At the DFT-PBEsol level, the (101) surface of TlGaTe2 (I4/mcm) (7.9 Å film) shows a CBM depth below vacuum of 3.94 eV.
At the DFT-r2SCAN level, SrCa2AsBr3 (P4/mmm) shows an electron effective mass m* of 0.42 mₑ.
At the PBE+D3 level, an isolated sheet of In2 S1 Se1 (R3m) (4-layer slab) (remark: doubtful) shows a CBM depth below vacuum of 4.58 eV.
At the TPSS level, a sheet of SnSSe (C2/m) (1 layer) shows an ionization potential of 6.20 eV.
At the DFT (LDA) level, the rhombohedral Bi(0001) surface (slab thickness = 7.7 Å) shows a surface energy σ of 0.34 J m-2. In experiments on Bi (phase not stated), the mean surface energy is 0.55 J/m² (523 K, approximate value).
At the PET-OMAD-S (machine-learned potential) level, the point defect Zn_In in Au1 Ga1 In1 (F-43m) (substituted fraction x = 1/8) shows a substitution energy of 0.06 eV.
According to AM05, La3ScO6 (R3) (remark: doubtful) has a directionally averaged hole effective mass (harmonic mean) of 1.957 mₑ.
According to PBE+D3(BJ), a sheet of 1T-SnSe2 (P-3m1) (5 layers) has a CBM depth below vacuum of 5.29 eV. Experimentally, SnSe2 (P-3m1) has an electron affinity of 5.18 eV (n-type).